| Crystal | Symmetry | Case | Method | Surface energy per unit area [J m⁻²] |
|---|---|---|---|---|
| Rh$_2$CsAs$_2$(100) slab | I4/mmm, no. 139 | film thickness 8.0 Å | r2SCAN | 0.89 |